{"compound": "tetragonal tin indium oxide (SnInO4)", "space_group": "I-4m2, tetragonal", "method": "AM05", "density of electronic states g(E) within roughly 0.2 eV on either side of the Fermi level [states/eV per atom]": 1.156}
{"compound": "monoclinic S1 Se5 Sn1 Ti2", "space_group": "Cm, monoclinic", "method": "r2SCAN+D3(BJ)", "density of electronic states g(E) within roughly 0.2 eV on either side of the Fermi level [states/eV per atom]": 0.168}
{"compound": "monoclinic palladium germanide (Pd3Ge4)", "space_group": "C2/m, monoclinic", "method": "DFT (PBEsol)", "density of electronic states g(E) within roughly 0.2 eV on either side of the Fermi level [states/eV per atom]": 0.331}
{"compound": "hexagonal Cs2 P1 Sb1 Zn2", "space_group": "P-6m2, hexagonal", "system": "in the unit cell of Cs2Zn2AsP", "method": "DFT (r2SCAN)", "density of electronic states g(E) within roughly 0.2 eV on either side of the Fermi level [states/eV per atom]": 0.064}
{"compound": "orthorhombic LuGe (lutetium monogermanide)", "space_group": "Cmcm, orthorhombic", "method": "HISS", "density of electronic states g(E) within roughly 0.2 eV on either side of the Fermi level [states/eV per atom]": 0.339, "average vF [10⁵ m/s]": 6.636, "GH [GPa]": 62.91, "VRH Young's modulus [GPa]": 153.4, "Poisson's ratio (Hill)": 0.220, "longitudinal sound velocity vl (polycrystalline) [km s⁻¹]": 4.235}
{"compound": "tetragonal europium strontium titanium oxide (EuSrTi2O6)", "space_group": "I-42m, tetragonal", "system": "pressure: 4 GPa", "method": "PBEsol+SOC", "density of electronic states g(E) within roughly 0.2 eV on either side of the Fermi level [states/eV per atom]": 0.811, "highest spin magnetic moment among all atomic sites [Bohr magnetons]": 6.377, "maximum absolute site-resolved orbital moment m_orb [Bohr magnetons]": 0.560}
{"compound": "tetragonal titanium tantalum carbide (Ti4TaC5)", "space_group": "I4/m, tetragonal", "system": "pressure: 10 GPa", "method": "DFT (PBEsol)", "density of electronic states g(E) within roughly 0.2 eV on either side of the Fermi level [states/eV per atom]": 0.220}
{"compound": "rhombohedral magnesium iridium zinc oxide (MgIrZn2O6)", "space_group": "R3, rhombohedral", "system": "pressure: 5 GPa", "method": "DFT (LDA)", "density of electronic states g(E) within roughly 0.2 eV on either side of the Fermi level [states/eV per atom]": 0.600}
{"compound": "monoclinic FeCoPtNi intermetallic", "space_group": "P2/m, monoclinic", "method": "DFT (PBEsol)", "density of electronic states g(E) within roughly 0.2 eV on either side of the Fermi level [states/eV per atom]": 0.881, "average vF [10⁵ m/s]": 3.280, "spin polarization P close to the Fermi level [%]": -55.34, "highest spin magnetic moment among all atomic sites [Bohr magnetons]": 2.858}
{"compound": "monoclinic cobalt monogermanide", "space_group": "C2/m, monoclinic", "method": "hybrid DFT (HSE06)", "density of electronic states g(E) within roughly 0.2 eV on either side of the Fermi level [states/eV per atom]": 0.301}
{"compound": "tetragonal W2NbAl5 intermetallic", "space_group": "I4/mmm, tetragonal", "method": "MS2", "density of electronic states g(E) within roughly 0.2 eV on either side of the Fermi level [states/eV per atom]": 0.536}
{"compound": "monoclinic Ir2NiAg3 intermetallic", "space_group": "C2/m, monoclinic", "method": "hybrid DFT (HSE06)", "density of electronic states g(E) within roughly 0.2 eV on either side of the Fermi level [states/eV per atom]": 0.500}
{"compound": "hexagonal iron magnesium germanide (FeMg6Ge2)", "space_group": "P-62m, hexagonal", "system": "-1.5% biaxial strain parallel to (11-20)", "method": "hybrid DFT (HSE06)", "density of electronic states g(E) within roughly 0.2 eV on either side of the Fermi level [states/eV per atom]": 0.260, "spin polarization P close to the Fermi level [%]": -21.79, "highest spin magnetic moment among all atomic sites [Bohr magnetons]": 3.124}
{"compound": "tetragonal MnFePd2 intermetallic", "space_group": "I4/mmm, tetragonal", "method": "PBEsol+SOC", "remark": "not the ground state", "density of electronic states g(E) within roughly 0.2 eV on either side of the Fermi level [states/eV per atom]": 1.093, "highest spin magnetic moment among all atomic sites [Bohr magnetons]": 3.793, "maximum absolute site-resolved orbital moment m_orb [Bohr magnetons]": 0.084}
{"compound": "rhombohedral Mn2Co4AlSn intermetallic", "space_group": "R-3m, rhombohedral", "system": "in the unit cell of Mn2Co4AlGe", "method": "DFT (PBEsol)", "density of electronic states g(E) within roughly 0.2 eV on either side of the Fermi level [states/eV per atom]": 0.367, "spin polarization P close to the Fermi level [%]": 92.90, "GH [GPa]": 120.7, "VRH Young's modulus [GPa]": 316.1, "elastic modulus C11 [GPa]": 475.4, "elastic modulus C12 [GPa]": 192.2}
{"compound": "orthorhombic C2 Hf1 N2 Ti3", "space_group": "Pmmm, orthorhombic", "system": "-0.5% biaxial strain parallel to (001)", "method": "DFT (r2SCAN)", "density of electronic states g(E) within roughly 0.2 eV on either side of the Fermi level [states/eV per atom]": 0.268, "strain energy [meV atom⁻¹]": 1.050, "direction-averaged in-plane stress σip (positive for tension) [GPa]": -3.098}
{"compound": "cubic UCo4Sn intermetallic", "space_group": "F-43m, cubic", "system": "under uniaxial strain of +1% in the [111] direction", "method": "r2SCAN+SOC", "density of electronic states g(E) within roughly 0.2 eV on either side of the Fermi level [states/eV per atom]": 1.088}
{"compound": "tetragonal lanthanum ruthenium manganese silicide (LaRuMnSi2)", "space_group": "I-4m2, tetragonal", "method": "PBEsol+SOC", "density of electronic states g(E) within roughly 0.2 eV on either side of the Fermi level [states/eV per atom]": 0.499, "highest spin magnetic moment among all atomic sites [Bohr magnetons]": 2.515, "maximum absolute site-resolved orbital moment m_orb [Bohr magnetons]": 0.028}
{"compound": "orthorhombic magnesium zirconium nitride (MgZr4N5)", "space_group": "Immm, orthorhombic", "system": "-1.5% biaxial strain parallel to (001)", "method": "DFT (r2SCAN)", "density of electronic states g(E) within roughly 0.2 eV on either side of the Fermi level [states/eV per atom]": 0.234, "strain energy [meV atom⁻¹]": 8.900, "direction-averaged in-plane stress σip (positive for tension) [GPa]": -8.210}
{"compound": "TaMo2Se2Te4", "space_group": "P3m1", "method": "vdW-DF-cx", "density of electronic states g(E) within roughly 0.2 eV on either side of the Fermi level [states/eV per atom]": 0.477}
{"compound": "monoclinic Ni4Au3In3 intermetallic", "space_group": "P2/m, monoclinic", "method": "HISS", "density of electronic states g(E) within roughly 0.2 eV on either side of the Fermi level [states/eV per atom]": 0.330}
{"compound": "tetragonal CrRh5 intermetallic", "space_group": "P4/mmm, tetragonal", "system": "under uniaxial strain of +1.2% in the [100] direction", "method": "DFT (r2SCAN)", "density of electronic states g(E) within roughly 0.2 eV on either side of the Fermi level [states/eV per atom]": 1.101, "strain energy [meV atom⁻¹]": 2.369, "stress along the uniaxial loading direction (positive for tension) [GPa]": 4.969}
{"compound": "trigonal Sc2C (discandium carbide)", "space_group": "P-3m1, trigonal", "method": "optB88-vdW", "density of electronic states g(E) within roughly 0.2 eV on either side of the Fermi level [states/eV per atom]": 0.930, "average vF [10⁵ m/s]": 1.981}
{"compound": "Pt2Pd3Cu", "space_group": "P4/mmm", "system": "+1.6% uniaxial strain along [100]", "method": "hybrid DFT (HSE06)", "density of electronic states g(E) within roughly 0.2 eV on either side of the Fermi level [states/eV per atom]": 0.919}